First-principles data

Compound; Symmetry; System; Theory; Remark; Result
MgPbBr4; P2/m, No. 10; -; rVV10; without LO-TO splitting; ω_max(Γ) 232 cm-1
NaTaOCl4; C2/m, No. 12; -; optB88-vdW; doubtful; reciprocal of the direction-averaged inverse hole effective mass 1.937 m_0
MgZn4S4Te; R3m; (11-20) surface, 3.9 Å film; r2SCAN+rVV10+SOC; -; conduction band minimum below the vacuum level 2.91 eV
KMgBi; P4/nmm, No. 129; neutral V_Mg center, pure-element reservoirs, 24-atom supercell; DFT (r2SCAN); -; defect formation energy 2.26 eV